We ran SOGGA on rhombohedral Zr3Si4C7 [No. 160] and found that its orientationally averaged effective hole mass (harmonic average) is 1.652 m₀. When tetragonal RaAgSCl [No. 129] is calculated with DFT-PBEsol, the orientationally averaged effective hole mass (harmonic average) is 1.308 m₀, the G_Hill is 15.96 GPa, the polycrystalline Young's modulus (Hill) is 42.67 GPa, the second-order elastic constant C11 is 62.52 GPa and the second-order elastic constant C12 is 30.41 GPa.